DFT results

K2NaAgTe2 (space group P-4m2, No. 115) was studied in DFT-r2SCAN, where its computed band gap Eg equals 1.72 eV.